| crystal | system | method | remark | Bader charge on the reacting C atom in the transition state [e] | Bader charge on the reacting Cl atom in the transition state [e] |
|---|---|---|---|---|---|
| otherwise H-capped (11-20) surface of the 4H polytype of SiC | reaction SiCl3CH3(g) → SiCl2CH3* + Cl* (dissociative adsorption; SiCl2CH3 goes to the C atom and Cl to the Si atom) at two bonded surface atoms (bare Si and bare C), 1.07 nm² supercell | r²SCAN+rVV10 | charges from the smooth valence density | -2.57 | -0.76 |